When the Au interstitial (Au_i) in baddeleyite-type HfO2 is calculated with G0W0 from r2SCAN + r2SCAN relaxation energies (remark: a lower state may be missing; spin-orbit coupling matters here, and is left out; less sure for a partly filled d or f shell; the carriers may be the host's own; an unsure finite-size correction; a charge may not be stable; the host's gap may be too narrow; not converged with the cell's size; not checked against measurements), the trap level E_t − E_v (2+/3+) is 2.02 eV. We ran DD-RSH-CAM on a P atom occupying an Y lattice site (P_Y) in C-type Y2O3 (substitutional on Wyckoff letter d (multiplicity 24), surrounded by 6 oxygen atoms averaging 2.28 Å away) (remark: the host's gap may be too wide) and found that its trap level E_t − E_v (0/2+) is 4.99 eV and its trap depth E_c − E_t (0/2+) is 2.09 eV.